DFT results

Q: What does r2SCAN+rVV10 give for the reaction Ru(chd)(CO)3 → Ru(chd)(CO)2* + CO* (Ru(chd)(CO)3 = tricarbonyl(1,3-cyclohexadiene)ruthenium) at a full inhibitor layer of butanethiol (bound by BuSH → C4H9S* + ½ H2; 5.7 per nm²) on clean Ru(0001) (slab cell with a surface area of 1.57 nm²) (remark: not checked against measurements; a spectator ligand has slipped on or left its metal; the inhibitors move aside, over an unknown barrier)?
A: The reaction energy (from the separated reactants to the adsorbed products) is 0.77 eV.

Task: estimate the rev-vdW-DF2 result for scission of surface-bound SiHN(CH3)2 into surface-bound N(CH3)2 and SiH on Mo(110) (remark: not checked against measurements).
Answer: reaction energy (each species adsorbed separately) -0.37 eV